At the rev-vdW-DF2//r2SCAN+rVV10 level, the reaction Al(CH3)2* → AlCH3* + CH3(g) (desorption of a radical) at a surface As atom on AlAs (110) surface, otherwise clean (surface cell area 1.36 nm²) (remark: not checked against measurements) shows a desorption energy (E_des) of 3.12 eV.
At the r2SCAN+rVV10 level, the reaction Cl* → Cl(g) (desorption of a radical) at a surface In atom on otherwise H-terminated InN(0001) (0.75 ML H coverage, H on an adjacent In, 1.30 nm² surface cell) (remark: not checked against measurements) shows a desorption energy (E_des) of 3.76 eV.
According to rev-vdW-DF2//r2SCAN+rVV10, the reaction CH3* → CH3(g) (desorption of a radical) at a surface As atom on otherwise pristine InAs(001)-(2×4)β2 (a neighbouring As bears nothing, the dimer is a top one, 2.96 nm² cell) (remark: not checked against measurements) has a desorption energy (E_des) of 1.64 eV.
At the r2SCAN+rVV10 level, the reaction Cl* → Cl(g) (desorption of a radical) at a surface Ga atom on otherwise clean GaAs(110) (a neighbouring As bears nothing, 1.35 nm² cell) (remark: not checked against measurements) shows a desorption energy (E_des) of 2.68 eV.